{"compound": "Pb_1 on Cu(100)", "method": "transition-state theory on RPBE with r2SCAN+rVV10's prefactor", "remark": "the same calculation in r2SCAN+rVV10 missed its lab check on barriers", "rate per path of hopping in the easiest direction (25 °C) [s⁻¹]": 8.5e+06, "rate per path of hopping in the easiest direction (100 °C) [s⁻¹]": 9.6e+07, "rate per path of hopping in the easiest direction (250 °C) [s⁻¹]": 1.5e+09, "rate per path of hopping in the easiest direction (400 °C) [s⁻¹]": 6.9e+09}
{"compound": "hexagonal La2O3", "system": "Hf-vacancy pair (Hf(La)–V(La)), q = -1, S = 1/2, approximately C1 symmetry", "method": "HSE06 hybrid DFT", "remark": "this charge is never the stable one; not fully relaxed", "net spin on all the Hf atoms [electrons]": -0.01, "net spin on all the La atoms [electrons]": -0.01, "net spin on all the O atoms [electrons]": 1.02}